Formula & Space group & System & Method & Result \\
\hline
Ti$_4$LiTlO$_8$ & No. 216 & - & MACE-MPA-0 (machine-learned potential) & Hill-averaged shear modulus G$_H$ 25.67 GPa; Young's modulus E in the Hill approximation 71.74 GPa; second-order elastic constant C$_{11}$ 149.6 GPa; second-order elastic constant C$_{12}$ 99.94 GPa; second-order elastic constant C$_{44}$ 26.23 GPa \\
NiSi2 & Fm-3m & - & RPBE & second-order elastic constant C$_{44}$ 64.91 GPa; ν$_H$ 0.347; longitudinal wave speed c$_L$ in a polycrystal 6.497 km/s; polycrystalline shear wave velocity 3.147 km/s; θ$_D$^el 439.0 K \\
AlPtCoTi & No. 47 & biaxial ε$_∥$ = -2.4%, (001) plane & PBE & atomic volume 13.8 Å³ per atom \\
Ni$_3$Co$_3$Fe$_2$ & No. 99 & biaxial ε$_∥$ = +3%, (001) plane & MACE-MPA-0 (machine-learned potential) & strain energy E$_s$ 10.34 meV/atom; mean in-plane stress (negative in compression) 4.591 GPa \\